Computed values

elementary step CH2NCCH* + O* → CHCNCH* + OH* on Ru(10-11) by RPBE//rev-vdW-DF2 → energy barrier measured from the isolated adsorbed reactants 1.99 eV